Simulation summary

1. a-Si3N4 surface bearing 4.3 NH2 groups and 4.3 NH groups per nm², reaction MoO2Br2 → MoO2Br2* (in which the surface's Si-N bond parts) at a full inhibitor layer of acetylacetone (enol) (bound by Hacac + NH2* → C5H7O2* + NH3; 3.4 per nm²), less one molecule per cell,, 1.16 nm² of surface per supercell: rev-vdW-DF2//r2SCAN+rVV10 (remark: not checked against measurements; an unconfirmed saddle; its edge-sharing tetrahedra may be unusually reactive; one patch of a glass that a learned potential made; the slab has a lower form) ΔE_TS (vs. separated reactants) 1.14 eV, reaction barrier from the adsorbed state 1.94 eV, shift of the transition-state energy by the inhibitor, inhibited less uninhibited surface, each at its best site 1.30 eV
2. Al in place of one Si atom in the top plane of the Si-terminated MnP-type RhSi(011) surface, axes b < a < c: RPBE on rescaled rev-vdW-DF2 geometries (remark: the same calculation in rev-vdW-DF2 missed its lab check on pure metals) E_f(Al_Si) with respect to solid Al and Si 0.11 eV, segregation energy E_seg with respect to the same type of site at a depth of 4.2 Å (negative if this site is favoured) -0.13 eV
3. amorphous InGaZnO4 of low density (4.75 g/cm³), In atom (bonded to 6 O at 2.03 to 2.28 Å), defect-free, quenched sample 7: HSE06 on r2SCAN geometries (remark: such values missed their lab check, which had only other elements; a learned potential made the glass) ¹¹⁵In C_Q -178 MHz
4. zinc-blende GeSi [F-43m], Ca on Si's site, ordered model, charge -2, Ca relaxed off the site, no free-carrier scattering: r2SCAN + T-matrix and Boltzmann transport (remark: this method missed its lab check on dopants that give free carriers; rough, as it's largely extrapolated to long waves; the real, disordered material conducts heat much less well) κ_L at 300 K with 1 × 10²¹ defects/cm³ 10.7 W/(m·K)
5. amorphous-phase Y2Si2O7, reaction Y-O + H2O → Y-OH + H-O of one molecule with one Y-O bond, one typical site with d(Y–O) = 2.37 Å, CN(attacked Y) = 7 O, CN(leaving O) = 1 Si + 2 Y, angles at O = 87° and 129° to this bond: PBE0-D3(BJ) on r2SCAN+rVV10 geometries (remark: barely checked against measurements; a learned potential made the glass; other bonds change too; probably about 0.2 eV too low, to judge by coupled cluster on molecules; the search is unsure in glasses with a metal; the attacked bond doesn't fully break) saddle-point energy (isolated molecule + pristine glass taken as zero) 0.92 eV
6. 4H-SiC, fluorine interstitial, 4H structure, charge state -1, defect density 1e20 cm^-3, orientationally averaged, electron-phonon scattering not included: r2SCAN + T-matrix and Boltzmann transport (remark: this method missed its lab check on dopants that give free carriers; the defect's scattering is probably a little low) lattice thermal conductivity at 300 K with defect scattering from force-constant changes only (defect mass neglected) 335 W/(m·K)
7. cleavage of the Si-N bond in Si(NH2)2(OH)-NHSiH3 (Si3N4 cluster model) by aqueous HF in the presence of H3PO4, 1 M pre-complexed etchant, +3 explicit H2O, associative route: ωB97M-V/SMD//B3LYP-D4 (remark: this method missed its lab check) electronic energy ΔE of the prereaction complex referenced to the free reactants -71.8 kJ/mol, electronic energy of INT1 (adduct) relative to the isolated reactants -171.4 kJ/mol, relative electronic energy of TS2 (Si–O bond forming, separated reactants = 0) -135.8 kJ/mol, ΔE_el(separated reactants → adduct IM2) -162.5 kJ/mol, third transition-state electronic energy for 2 hydrogen transfers, referenced to infinitely separated reactants -150.0 kJ/mol, ΔE(IM3, adduct) relative to separated reactants -200.9 kJ/mol
8. amorphous HfO2 surface bearing 6.7 OH groups per nm², reaction O-H* + HfCp2Me2 → O-Hf(C5H5)2Me* + CH4 (HfCp2Me2 = bis(cyclopentadienyl)dimethylhafnium) at a full inhibitor layer of (dimethylamino)trimethylsilane (bound by SiMe3(NMe2) + H* → SiC3H9* + C2H7N; 2.5 per nm²), 1.19 nm² surface unit cell, gas-phase pressure of 10 Pa: transition-state theory on optB88-vdW//r2SCAN+rVV10 (remark: not checked against measurements; one patch of a glass that a learned potential made; with estimated vibrations) Arrhenius activation energy at 250 °C, relative to the adsorbed state 2.06 eV, decadic logarithm of the rate coefficient in s⁻¹ for reaction out of the adsorbed state at 250 °C -8.6, lg(k_rev/s⁻¹), T = 250 °C -11.8, Arrhenius activation energy for desorption of the gaseous product at 250 °C 0.09 eV, 250 °C desorption rate constant of the gaseous product, as log10(k/s⁻¹) 12.0, log10 of the reaction probability per impingement at T = 250 °C -17.7
9. wurtzite AlN with Fe on 4.17% of the cation sites, stress-free, one quasi-random Al46Fe2N48 cell: HSE06 longitudinal wave velocity along the c axis at constant electric displacement 10.93 km s⁻¹
10. (0001) face of α-quartz (SiO2) carrying 9.7 geminal silanol groups per square nanometre, ordered monolayer of the silanetriol C2H8O3Si (O-H* + R-Si(OH)3 → O-Si(OH)2R* + H2O, R = ethyl), areal density 4.87 nm⁻², 1-molecule supercell: rev-vdW-DF2 (remark: this kind of calculation missed its lab check; the silanes aren't cross-linked) monolayer thickness d between the uppermost atoms of the uncoated substrate and of the molecules, neglecting H 4.5 Å
11. the gas-phase dissociative electron attachment e⁻ + NMe → N + CH3⁻: ωB97M-V//ωB97X-D3(BJ) (remark: not checked against measurements) thermochemical threshold E_th(0 K) 3.18 eV
12. As1 Ga1, arsenic–gallium divacancy (v_As–v_Ga), charge -1, spin 1/2, about Cs symmetry, nucleus: As with 4 Ga at 2.45 to 2.46 Å, 6.22 Å from the atom with the most spin: PBEsol on HSE06 geometries (remark: this charge is never the stable one) ⁷⁵As nuclear quadrupole coupling constant -4.43 MHz, spin-up minus spin-down electron count in the atom's Voronoi cell 0.016 electrons
13. the reaction MoO2Cl2* → MoOCl2* + O* on Si-terminated Mo5Si3(110): rev-vdW-DF2 (remark: this method puts whole depositions too far uphill) Δ_rE for separately adsorbed species -1.00 eV
14. dimerized Ge(100) (2×1) fully covered by SH/H pairs, one per dimer, with the SH groups in line along one side of the row, surface Ge atom (bonded to H and 3 Ge; 2.1 Å below the surface's top heavy atom; one of 4 alike): r2SCAN on r2SCAN+rVV10 geometries ground-state Bader charge of Ge 0.30 e, Ge Bader charge (core-hole state, incl. hole charge) -0.01 e, spread of the Ge 3d5/2 initial-state shifts across like atoms (highest minus lowest) 0.05 eV
15. gaseous MoCpCl(CO)3, name: tricarbonylchloro(cyclopentadienyl)molybdenum: ωB97X-D3(BJ) E_ZPE 3.067 eV
16. aluminum self-interstitial diffusing along the symmetrical Σ3 (112)[1-10] tilt boundary in CsCl-structured NiAl: r²SCAN (remark: not checked against measurements; the defect's lowest form includes an antisite, and might come apart) E_seg relative to the same defect in bulk NiAl (negative = bound) -1.38 eV
17. reaction C2F5Cl(g) + e⁻ → CF2Cl⁻(g) + CF3(g), parent molecule: chloropentafluoroethane: B2GP-PLYP-D3(BJ)//ωB97X-D3(BJ) (remark: not checked against measurements) thermochemical threshold E_th(0 K) 1.88 eV
18. H-terminated Si(100)-(2×1) (one H per dimer atom), C atom (in C8H11O2Si; bonded to 2 C and Si) of the adsorbed product of the step Si-H* + SiPh(OMe)3 → Si-SiPh(OMe)2* + MeOH, adsorbed at an areal density of 0.85/nm²: HSE06 ΔSCF on r2SCAN+rVV10 geometries (remark: not checked against measurements; the product may have lower forms) core-level C 1s binding-energy shift (relative to C bonded to 2 C and Si in gaseous SiPh(OMe)3) -0.85 eV
19. MoP [P-6m2], free-standing 1.11 nm thick (0001) film, 7 atomic layers, both faces Mo-terminated, with 5.5 H atoms/nm² adsorbed in an ordered layer on the top face: RPBE on rescaled r2SCAN geometries (remark: this method missed its lab check on elements' work functions) work function Φ averaged over both faces 3.96 eV
20. surface reaction TaCl5* + AlH3* ⟶ AlH3Cl* + TaCl4* on the Al-terminated Al3Ta(110) slab: harmonic transition-state theory on optB88-vdW//rev-vdW-DF2 (remark: the same calculation in rev-vdW-DF2 missed its lab check on barriers) log10 of the forward rate coefficient in s⁻¹ per surface site at 200 °C, for unit coverages of the reactants 6.6, log10 of the forward rate coefficient in s⁻¹ per surface site at 300 °C, for unit coverages of the reactants 7.7, log10 of the forward rate coefficient in s⁻¹ per surface site at 400 °C, for unit coverages of the reactants 8.4
21. baddeleyite (ZrO2), magnesium–hydrogen defect pair (Mg_Zr–H_i), charge -1, C1 symmetry, local vibrational mode: the highest of 2, mainly a stretch of O-H: PBEsol at r2SCAN's lattice (remark: rough, as the stretch pulls hard on its neighbours) harmonic frequency ω 2921 cm^-1
22. planar-constrained hexagonal h-Ga0.75Sc0.25N with 4.17% of the cations replaced by Lu, relaxed lattice parameters and positions (zero stress), one Ga34Sc12Lu2N48 SQS, no configurational averaging: r²SCAN (remark: not checked against measurements) relative energy (wurtzite phase = 0) 251.1 meV per formula unit
23. amorphous In-Ga-Zn oxide (In:Ga:Zn = 1:3:6), In atom (bonded to 5 O; to 6 O without the defect; 2.63 Å from the defect) at an O vacancy holding one H (charge +1; as H on metal; the missing O was bonded to 1 In, 2 Ga and 1 Zn; nearest metals Ga at 1.8 Å, Zn at 1.9 Å, In at 2.6 Å, Ga at 2.9 Å and Ga at 3.3 Å): HSE06 on r2SCAN geometries (remark: such values missed their lab check, which had only other elements; a learned potential made the glass; includes a lasting rearrangement of the glass) ¹¹⁵In C_Q 343 MHz
24. the gas-phase dissociative ionization e⁻ + BMeCl2 → BMeCl + Cl⁺ + 2 e⁻: CCSD(T)//ωB97X-D3(BJ) (remark: not checked against measurements) thermochemical threshold E_th(0 K) 18.08 eV